DFT results

DFT (r2SCAN) run on CoNiSi4 in R-3m finished: density of states within about 0.4 eV of the Fermi level = 0.168 states/eV per atom